Computed values

With r²SCAN, we obtain for MgCd2PClI2 (Pm, #6) (same cell size and shape as MgCd2AsClI2) an εs of 8. Calculations on rock-salt strontium monoxide (-2.4% strain along the [111] axis, no transverse cell relaxation) with GGA-PBEsol yield an εs of 18. Experiment gives unstrained SrO (Fm-3m) a static permittivity of 13.3 (273 K, at 2 MHz). With GGA-PBEsol, we obtain for Y2InAlN4 (P3m1) (remark: doubtful) an εs of 13. Calculations on Zn3SeTe2 (P3m1, #156) with GGA-PBEsol (remark: doubtful) yield an εs of 12.